1. Ho2MgZrAs4 (P4/mmm): PBEsol, at 300 K with vibrations vibrationally corrected PBEsol equilibrium volume at 300 K 21.95 A^3/atom
2. GaAl4 (Cmcm): PBEsol, at 300 K with vibrations vibrationally corrected PBEsol equilibrium volume at 300 K 16.86 A^3/atom